DFT-PBE gives a (11-20)-oriented ordered Cs0.5Rb0.5Cl0.5I0.5 surface (#160) (5.1 Å thick film) a calculated band gap of 3.75 eV.
DFT-PBE predicts that ordered Rb0.5Na0.5HO (#6) has a calculated max. energy gap near EF of 2.521 eV and a calculated HOMO-LUMO energy gap ΔEHL of 2.521 eV.
As measured, SiO2 (amorphous) has an ionisation energy of 9.4 eV. DFT-PBE gives a (0001)-oriented α-quartz SiO2 surface (9.1 Å thick film) an E_vac − E_VBM of 8.58 eV.
DFT-PBEsol predicts that a neutral He interstitial in TiOsP (P31m) (27-atom cell) has a DOS near EF (about ±0.4 eV) of 0.553 states/eV per atom.
DFT-PBEsol predicts that a neutral oxygen interstitial in zinc-blende ZnO (32-site supercell) has a maximum change in position of a host atom of 0.709 Å.
DFT-PBEsol predicts that a (11-20)-oriented HfZrTiN3 surface (#156) (4.7 Å thick film) has a work function φ of 3.30 eV.
rev-vdW-DF2 predicts that a sheet of PbV2O6 (C2/m) (2 layers) has an E_vac − E_VBM of 7.73 eV.
MACE-MPA-0+D3(BJ) (machine-learned potential) gives an atomically thin sheet of TiSn2S6 (#12) (2 monolayers) a cleavage energy Ecl of 0.46 J/m².
PET-MAD-S 1.6 (machine-learned potential) predicts that a (010)-oriented B27-TiB surface (7.6 Å thick film) has a surface energy γ of 3.27 J/m².
WC predicts that a (11-20)-oriented ordered AlP0.5Sb0.5 surface (#156) (6.1 Å thick film) (remark: doubtful: it includes the strain energy of another functional's geometry) has a surface energy γ of 0.65 J/m².
DFT-PBE gives a (001)-oriented FeNi2 surface (#139) (21.2 Å thick film) a calculated band gap of 0.00 eV.
r2SCAN+D3(BJ)-ATM gives a neutral Pt-on-Ga antisite (5-fold site) in YPtGa3 (I-4m2) (25-atom cell, from the pure elements) (remark: doubtful: it includes the strain energy of another functional's geometry) a formation enthalpy of -0.41 eV.
r2SCAN+rVV10 predicts that phosphorus substituting for sulfur in Tl3SbS3 (#160) (substitution level 1/12) has a net spin magnetization integrated over the cell of 1 μB and a largest local magnetic moment (spin contribution) of 0.332 μB.
DFT-r2SCAN predicts that a (110)-oriented LaTh3Zn2 surface (#42) (9.7 Å thick film) has a ⟨dNN⟩ of 2.976 Å, a film thickness measured between the outermost atomic centers of 8.409 Å and a minimum interatomic distance of 2.680 Å.
DFT-PBE gives a (11-20)-oriented AlCu surface (#166) (8.3 Å thick film) a work function φ of 4.46 eV.
DFT (LDA) predicts that RuIrO4 (#65) has a DOS near EF (about ±0.2 eV) of 0.461 states/eV per atom.